Simulation summary

## amorphous Zn2SiO4, reaction Zn-O + H2O → Zn-OH + H-O of one molecule with one Zn-O bond, at one 2.09 Å bond picked for a low product, with the attacked Zn bonded to 4 O, and the leaving O to 1 Si and 2 Zn at angles of 97° and 137° to the bond, in the product
r2SCAN+rVV10 results
remark: a learned potential made the glass; other bonds change too
distance of the departing oxygen atom from the attacked zinc atom: 3.00 Å
internuclear distance r between the attacked zinc and the oxygen of the attacking molecule: 1.91 Å
distance of the transferred hydrogen atom from the molecule's oxygen atom: 4.46 Å
internuclear distance r from the migrating H to the leaving-group O: 1.02 Å